- K3NpV2S6 (space group C2/m): r2SCAN closest V–S contact distance 2.54 Å, closest Np–S contact distance 2.70 Å, closest K–S contact distance 3.06 Å
- Ba2LaF7 (space group Cm): r2SCAN closest La–F contact distance 2.42 Å, first-neighbor distance r(F–F) 2.48 Å, closest Ba–F contact distance 2.58 Å
- BaTiSiO5 (space group #15): r2SCAN closest Si–O contact distance 1.65 Å, closest Ti–O contact distance 1.87 Å, closest Ba–O contact distance 2.57 Å
- Sr2MnPd3Ge4 (strontium manganese palladium germanide) (space group #115): r2SCAN closest Pd–Ge contact distance 2.54 Å, closest Mn–Ge contact distance 2.56 Å, closest Sr–Pd contact distance 3.34 Å
- Ca2Au2Sn intermetallic (space group #15): r2SCAN first-neighbor distance r(Au–Au) 2.73 Å, closest Au–Sn contact distance 2.81 Å, closest Ca–Au contact distance 3.09 Å
- AgAu2Sn3 intermetallic (space group #62): r2SCAN closest Au–Sn contact distance 2.77 Å, closest Ag–Sn contact distance 2.87 Å
- BaPtSb (barium platinum antimonide) (space group #187): r2SCAN+rVV10 closest Pt–Sb contact distance 2.63 Å, closest Ba–Pt contact distance 3.59 Å
- Rb3TlV2O8 (rubidium thallium vanadium oxide) (space group #164): r2SCAN closest V–O contact distance 1.65 Å, closest Tl–O contact distance 2.24 Å, closest Rb–O contact distance 2.73 Å
- Sc5Ir4Au intermetallic (space group #123): r2SCAN closest Sc–Ir contact distance 2.77 Å, closest Sc–Au contact distance 2.95 Å
- Ca5Ta4O15 (calcium tantalum oxide) (space group #165): r2SCAN closest Ta–O contact distance 1.88 Å, closest Ca–O contact distance 2.39 Å
- Ag7NiF12 (space group R-3): r2SCAN+U closest Ni–F contact distance 2.01 Å, closest Ag–F contact distance 2.18 Å
- uranium digermanide (space group #65): r2SCAN first-neighbor distance r(Ge–Ge) 2.62 Å, closest U–Ge contact distance 2.96 Å